Calculated properties

We ran DFT-r2SCAN on GaAs in P63/mmc and found that its lowest optical phonon frequency at Γ (imaginary shown as negative) is 61.00 cm^-1.

When GeAsSe in No. 52 is calculated with HSE06+D3(BJ), the theoretical band gap is 2.36 eV.

We ran DFT-HSE06 on Ga4In2PSb5 in No. 156 (-1.2% biaxial strain in the (11-20) plane) and found that its theoretical band gap is 0.23 eV.

We ran DFT-HSE06 on GdSiO in No. 12 (-1% uniaxial strain along [11-20]) and found that its V/N is 17.7 Å³/atom.